Calculated properties

Calculations on a Ga atom (bonded to 4 O at 1.82 to 1.86 Å) (the 2nd highest in coupling of 3 such) in amorphous In-Ga-Zn-O (In:Ga:Zn = 1:4:1) (quenched sample no. 5, free of defects) with r2SCAN with semicore states (remark: such values missed their lab check; a learned potential made the glass) yield a ⁷¹Ga quadrupole coupling C_Q (eQV_zz/h) of 14.4 MHz.
With HSE06 ΔSCF, we obtain for an O atom (bonded to 3 Zn at 1.91 to 2.21 Å and 1 In at 2.17 Å; 3.7 Å from the defect's centre; 2.8 Å into the amorphous InGaZn4O7 from the interface) at an O vacancy with added 2 H (charge +2; 1.4 Å into the amorphous InGaZn4O7 from the interface) in a stack of bilayer of a-HfO$_{2}$ on top of a-InGaZn$_{4}$O$_{7}$ (remark: atoms' shifts narrowly missed their lab check; one small model of the interface; includes a wider rearrangement of the stack; atoms move off their sites) a ΔBE(O 1s) vs. the interior mean of defect-free amorphous InGaZn$_{4}$O$_{7}$ of -0.40 eV.
Calculations on a surface Pt atom (bonded to 9 Pt, and to W of the adsorbate; 0.1 Å above the adsorbate-free surface's top heavy atom; Pt-Pt 2.74 to 2.86 Å, Pt-adsorbate W 2.89 Å) beside the adsorbed product of the step W(CO)5* → W(CO)4* + CO* (earlier: W(CO)6 dissociates at its bond to CO) on adsorbate-free Pt(111) (adsorbate coverage of 0.94 per nm²) with r2SCAN on r2SCAN+rVV10 geometries (remark: the program warned about the relaxation's electronic state; the product may have lower forms) yield a ground-state partial charge on Pt from Bader analysis of -0.14 e and a Bader atomic charge q(Pt) in the core-hole final state, hole charge counted of -0.07 e.
Calculations on CdS (P63mc) (wurtzite structure, in tension along [2-1-10], other stresses relaxed) with DFT-PBEsol (remark: not checked against measurements) yield a nominal tensile strain at the stress maximum of 20 %.